Simulation summary

| Crystal | Space group | System | Functional | Remark | Energy relative to the Fmm2 order [meV/atom] |
|---|---|---|---|---|---|
| Na₄C₄P₃N | Fmm2, No. 42 | C2 ordering | DFT-HSE06 | - | -4.282 |
| Ag2ZnSnS2Te2 | P1 | - | DFT (LDA) | doubtful: it includes the strain energy of another functional's geometry | 51.58 |